[PBEsol on r2SCAN geometries] Pd2Si (space group P-62m), dissolved Ag, rich limits set by the pure elements or spontaneous vacancies, ignoring other compounds (remark: the same calculation in r2SCAN missed its lab check): equilibrium activation energy Q for diffusion via Pd vacancies in the Pd-rich limit, measured from its lowest-energy site = 4.09 eV, equilibrium activation energy for diffusion by the Pd vacancy mechanism, relative to its most stable site (Si-rich limit) = 2.00 eV